{"compound": "hydrogen atom transfer from adsorbed cyclo[CH2CH2CHCHCH] to the Si/Ti-terminated Ti5Si3(0001) surface to leave adsorbed cyclopentadiene", "method": "harmonic transition-state theory on rev-vdW-DF2", "remark": "this method missed its lab check on barriers; the program warned about an electronic state", "log10 of the forward rate coefficient in s⁻¹ at 200 °C": 6.8, "log10 of the forward rate coefficient in s⁻¹ at 300 °C": 8.0, "log10 of the forward rate coefficient in s⁻¹ at 400 °C": 8.9, "log10 of the site-normalized backward rate constant in s⁻¹ at unit coverages, 300 °C": -1.5}
{"compound": "[Bi(CH3N5)(OH)(H2O)4]²⁺(aq) ⇌ [Bi(CH3N5)(OH)2(H2O)3]⁺(aq) + H⁺(aq)", "system": "ligand, in any protonation state: 5-aminotetrazolate", "method": "ωB97M-V/SMD//B3LYP-D4 with 12 explicit outer waters", "remark": "this method missed its lab check; the method's mean absolute error on like measurements is 1.6 log units", "acid dissociation constant (pKa) at 25 °C": 1.5, "standard reaction Gibbs energy at 25 °C [kJ mol⁻¹]": 8.6}
{"compound": "pristine tungsten (100) surface", "system": "one impact of a neutral 25 eV He atom, normal incidence, impact parameters 1.16 and 1.63 Å to two top-layer W atoms, slab at 0 K, depth measured from the topmost host atom, positive inward", "method": "r2SCAN molecular dynamics", "remark": "one trajectory, not a mean", "projectile depth in the 12.8 fs snapshot [Å]": 0.48, "projectile depth in the 15.3 fs snapshot [Å]": 1.11, "projectile depth in the 36 fs snapshot [Å]": 4.32, "projectile depth in the 60.4 fs snapshot [Å]": 4.23, "projectile depth in the 124.9 fs snapshot [Å]": 4.42, "projectile depth in the 247.8 fs snapshot [Å]": 3.25}
{"compound": "HfC", "space_group": "Fm-3m", "system": "interstitial F, most stable site, F takes a site of C and pushes that atom out, F next to 6 Hf and 1 C, host C displaced off the lattice sites, F taken from F2 gas", "method": "r2SCAN", "remark": "not checked against measurements", "energy of solution ΔE_sol (ZPE not included) [eV]": 0.14, "solution energy E_sol including zero-point energy [eV]": 0.16}
{"compound": "α-aluminium oxide", "space_group": "R-3c", "system": "C-C pair (CAl–CAl), charge +3, spin 1/2, about C1 symmetry, nucleus: O with 4 Al at 1.87 to 2.05 Å, 2.47 Å from the atom with the most spin", "method": "HSE06", "¹⁷O HFC principal value A_ii (lowest in magnitude) [MHz]": 4.45, "¹⁷O A-tensor eigenvalue of intermediate magnitude [MHz]": 4.55, "principal component of A(¹⁷O) with the largest absolute value [MHz]": -64.7, "core contribution to the ¹⁷O Fermi contact term [MHz]": 19.1}
{"compound": "initially bare a-HfO2 with 15.1 HF adsorbed per nm²", "system": "surface area of 1.20 nm² per cell", "method": "RPBE//r2SCAN+rVV10", "remark": "a rebuilt layer, which a real surface needn't reach; one patch of a glass that a learned potential made", "change in the vacuum level from the unmodified surface, with potentials aligned deep in the slab [eV]": 0.13}
{"compound": "the aqueous half-reaction [Cu(C5H8NO2)(H2O)4]⁺ + e⁻ ⇌ [Cu(C5H8NO2)(H2O)] + 3 H2O", "system": "ligand, in any protonation state: L-prolinate", "method": "ωB97M-V/C-PCM//B3LYP-D4 with no outer waters and a literature proton hydration energy", "remark": "the same calculation in ωB97M-V/SMD missed its lab check", "standard reduction potential E° versus the standard hydrogen electrode [V]": 0.30}
{"compound": "a shorted capacitor of polar (Pca21) Hf0.5Zr0.5O2 (001) between Ti-ended TiN(111) electrodes", "system": "8 cation planes thick, ordered alloy, rock-salt TiN strained to fit the film, abrupt single-domain model, polarization counted from cubic fluorite, with Nb in place of all the outermost cations and 1/2 O added for each outermost cation at its top interface, polarized toward the top interface", "method": "r2SCAN+rVV10", "remark": "not checked against measurements", "out-of-plane electric field E_z inside the film (negative if antiparallel to P) [MV/cm]": 2.0}